MgBeTeS (P3m1, No. 156)
functional: HSE06
theoretical band gap: 3.17 eV

LiNi₂FeO₄ (P4/mmm, No. 123)
functional: r²SCAN
net magnetic moment: 0.00 μB/atom

YPt4In4 (P63/mmc)
functional: r²SCAN
density: 12.17 g/cm³
energy above competing phases: -6 meV/atom
cohesive energy: 4.87 eV/atom
states at Fermi level: 0.37 per eV per atom

VO₂Br (Cm, No. 8)
functional: r2SCAN+rVV10
net magnetic moment: 0.00 μB/atom